Simulation summary

[r²SCAN-L] orthorhombic HfZrPt2Ga4 (Amm2, No. 38): N(E) within ~0.2 eV of EF = 0.386 states/eV per atom
[DFT (r2SCAN)] rhombohedral Mn5Si (R32, No. 155): magnetic moment per atom = 2.89 Bohr magnetons per atom